Computed values

Calculations on gaseous CuF(dmap) (name: (1-dimethylamino-2-propoxo)fluorocopper) with G0W0@ωB97X-D3(BJ)//ωB97X-D3(BJ) (remark: not checked against measurements) yield an ionization energy of occupied level 43, counted from the highest, degenerate levels grouped of 29.3 eV, an ionization energy of occupied level 44, counted from the highest, degenerate levels grouped of 30.2 eV and an ionization energy of occupied level 45, counted from the highest, degenerate levels grouped of 33.3 eV.